Computed values

According to PET-MAD-S 1.6 (machine-learned potential), InAl5Sb6 in Pmm2 has a VRH shear modulus G of 25.04 GPa, a VRH-averaged elastic modulus E of 64.25 GPa, a ν (Hill average) of 0.283, an estimated Vickers hardness (empirical correlation) of 3.781 GPa, an aggregate compressional wave velocity VP of 4.304 km/s and a polycrystalline transverse sound velocity of 2.368 km/s.
At the DFT (PBEsol) level, monoclinic Bi3Sb in #6 (remark: doubtful) shows a VRH shear modulus G of 14.14 GPa, a VRH-averaged elastic modulus E of 37.80 GPa, a ν (Hill average) of 0.337, an aggregate compressional wave velocity VP of 2.488 km/s, a polycrystalline transverse sound velocity of 1.234 km/s and an elastic Debye temperature θD of 128.0 K.
At the PET-OMAD-S (machine-learned potential) level, trigonal TaVCN in #157 shows a VRH shear modulus G of 181.1 GPa, a VRH-averaged elastic modulus E of 450.0 GPa, an elastic stiffness coefficient c11 of 509.4 GPa, an elastic stiffness coefficient c12 of 152.6 GPa, an elastic stiffness coefficient c13 of 154.7 GPa and an elastic stiffness coefficient c33 of 702.7 GPa.
According to rigid-ion Morse (force field), monoclinic magnesium metagermanate in #12 (in the MgSiO3 lattice) has a VRH shear modulus G of 73.26 GPa, a VRH-averaged elastic modulus E of 195.1 GPa, a ν (Hill average) of 0.332, an aggregate compressional wave velocity VP of 7.831 km/s, a polycrystalline transverse sound velocity of 3.931 km/s and an elastic Debye temperature θD of 606.2 K. When unstrained MgGeO3 (ilmenite structure, R-3) is measured, the longitudinal speed of sound is 7.97 km/s (polycrystal) and the transverse speed of sound is 4.21 km/s (polycrystal).
According to WC, trigonal Cu2InScO4 in #164 has a VRH shear modulus G of 34.90 GPa, a VRH-averaged elastic modulus E of 96.60 GPa, an elastic stiffness coefficient c11 of 191.5 GPa, an elastic stiffness coefficient c12 of 75.15 GPa and an elastic stiffness coefficient c13 of 107.1 GPa.
According to EAM (force field), cubic ZrAg5 in #216 has a VRH shear modulus G of 36.72 GPa, a VRH-averaged elastic modulus E of 98.82 GPa, an elastic stiffness coefficient c11 of 145.1 GPa, an elastic stiffness coefficient c12 of 87.66 GPa, an elastic stiffness coefficient c44 of 43.29 GPa and a ν (Hill average) of 0.346.
At the DFT-LDA level, Si in Ia-3 (remark: doubtful) shows a VRH shear modulus G of 67.27 GPa, a VRH-averaged elastic modulus E of 162.6 GPa, a ν (Hill average) of 0.209, an estimated Vickers hardness (empirical correlation) of 10.16 GPa, an aggregate compressional wave velocity VP of 8.386 km/s and a polycrystalline transverse sound velocity of 5.088 km/s. In experiments on Si (Fd-3m), the shear modulus is 64.1 GPa, the Young's modulus is 165 GPa, the Poisson's ratio is 0.22 (298 K), the longitudinal speed of sound is 8600 m/s, or 8.6 km/s and the transverse speed of sound is 5.84 km/s. In experiments on Si (cubic, Fd-3m), the Knoop hardness is 1150 kgf/mm², or 11.28 GPa (298 K).
At the DFT-LDA level, SiGe in P-3m1 shows a VRH shear modulus G of 55.44 GPa, a VRH-averaged elastic modulus E of 135.8 GPa, an elastic stiffness coefficient c11 of 165.2 GPa, an elastic stiffness coefficient c12 of 47.74 GPa, an elastic stiffness coefficient c13 of 30.82 GPa and an elastic stiffness coefficient c33 of 190.2 GPa.
At the MACE-MPA-0 (machine-learned potential) level, tetragonal Ta4CBr in #99 shows a VRH shear modulus G of 46.13 GPa, a VRH-averaged elastic modulus E of 122.3 GPa, an elastic stiffness coefficient c11 of 220.9 GPa, an elastic stiffness coefficient c12 of 79.92 GPa, an elastic stiffness coefficient c13 of 66.16 GPa and an elastic stiffness coefficient c33 of 190.3 GPa.
At the PET-OMat-S (machine-learned potential) level, In3AlSb2Bi2 in Cm shows a VRH shear modulus G of 17.20 GPa and a VRH-averaged elastic modulus E of 44.28 GPa.
According to r2SCAN meta-GGA, cubic Laves phase NaPt2 has a VRH shear modulus G of 75.93 GPa, a VRH-averaged elastic modulus E of 192.7 GPa, an elastic stiffness coefficient c11 of 214.2 GPa, an elastic stiffness coefficient c12 of 100.9 GPa, an elastic stiffness coefficient c44 of 92.40 GPa and a ν (Hill average) of 0.269.
According to DFT (PBEsol), rhombohedral ordered In0.75Al0.25P0.5Sb0.5 in #160 has a VRH shear modulus G of 24.36 GPa, a VRH-averaged elastic modulus E of 63.51 GPa, an elastic stiffness coefficient c11 of 87.06 GPa, an elastic stiffness coefficient c12 of 38.80 GPa, an elastic stiffness coefficient c13 of 32.00 GPa and an elastic stiffness coefficient c33 of 105.8 GPa.
According to r2SCAN meta-GGA, tetragonal HfSiS in #129 has a VRH shear modulus G of 98.36 GPa, a VRH-averaged elastic modulus E of 239.3 GPa, an elastic stiffness coefficient c11 of 271.2 GPa, an elastic stiffness coefficient c12 of 81.03 GPa, an elastic stiffness coefficient c13 of 81.66 GPa and an elastic stiffness coefficient c33 of 236.5 GPa.
At the optB88-vdW level, AlP in F-43m (on the lattice of AlAs) shows a VRH shear modulus G of 44.91 GPa, a VRH-averaged elastic modulus E of 102.2 GPa, an elastic stiffness coefficient c11 of 92.94 GPa, an elastic stiffness coefficient c12 of 24.18 GPa and an elastic stiffness coefficient c44 of 53.70 GPa.
According to PET-OMat-S (machine-learned potential), Zr2VIr3Si3 in Amm2 has a VRH shear modulus G of 94.28 GPa and a VRH-averaged elastic modulus E of 244.2 GPa.
According to MACE-MPA-0 (machine-learned potential), orthorhombic RuCoPtNi in #47 has a VRH shear modulus G of 118.1 GPa, a VRH-averaged elastic modulus E of 305.5 GPa, a ν (Hill average) of 0.293, an aggregate compressional wave velocity VP of 5.527 km/s, a polycrystalline transverse sound velocity of 2.989 km/s and an elastic Debye temperature θD of 422.4 K.